Computed values

We ran rev-vdW-DF2 on adsorbed HI on Ru(0001) with preadsorbed I at 5.9 atoms/nm² (in-plane cell area 1.02 nm²) and found that its shortest I-Ru distance (adsorbate I, surface Ru) is 2.75 angstrom and its I–H bond length in the adsorbate is 1.70 angstrom.